Calculated properties

In-Ga-O in the amorphous phase (In:Ga at. ratio 2:1), O atom (bonded to 1 In and 2 Ga at 1.89 to 2.13 Å), undefected host, quenched structure no. 6 / DFT (r2SCAN) (remark: such values missed their lab check; a learned potential made the glass) / electric quadrupole coupling constant C_Q of the O-17 nucleus: 4.70 MHz / EFG tensor asymmetry: 0.34
clean (001)-oriented slab of monoclinic WO$_{3}$, etch step HCl(g) → Cl (on 1 W) + H (on 1 O) (HCl splitting its H-Cl bond, starting over W and O), 1.08 nm² surface cell / transition-state theory on RPBE//r2SCAN+rVV10 (remark: not checked against measurements) / log10 of the rate per vacant site in s⁻¹ for barrier crossing from the gas phase, 1 Torr and 600 °C: 0.7